Crystal; Symmetry; observed; Theory; Remark; Result
monoclinic La₄Cu₃WO₁₂; P2₁/c, No. 14; -; r2SCAN+U; -; magnetization M 0.00 μB/atom
orthorhombic NbRuSi₂; Pnnm, No. 58; -; r2SCAN meta-GGA; -; volume per atom 14.3 Å³ per atom
monoclinic TiWO₅; C2/m, No. 12; -; HSE06 hybrid DFT; -; "calculated smallest direct band-gap energy E_g,dir 3.70 eV; calculated band gap with SOC 3.06 eV"
orthorhombic Nb₅MoSb₄Te₁₀; Fmm2, No. 42; -; r2SCAN+rVV10; -; "ρ 8.10 g cm⁻³; energy above the lowest-energy combination of other phases 47 meV per atom; atomization energy per atom 4.21 eV/atom; density of states at the Fermi level 0.26 per eV per atom"
tetragonal Bi₉VO₁₆; P-4, No. 81; -; r2SCAN meta-GGA; -; calculated smallest direct band-gap energy E_g,dir 2.74 eV
tetragonal Cu₂MgSiSe₄; I-42m, No. 121; Cu2MgSiSe4 (phase not stated): density = 4.676 g/cm³ (single crystal, orthorhombic, calculated from X-ray cell); r2SCAN+rVV10; -; "ρ 4.75 g cm⁻³; energy above the lowest-energy combination of other phases 22 meV per atom; atomization energy per atom 3.84 eV/atom"
tetragonal Ba₃HfO₅; P4/ncc, No. 130; -; HSE06 hybrid DFT; -; calculated smallest direct band-gap energy E_g,dir 4.13 eV
monoclinic Cu₃O₄; C2/m, No. 12; -; r2SCAN+U; the magnetic order is undecided; magnetization M 0.14 μB/atom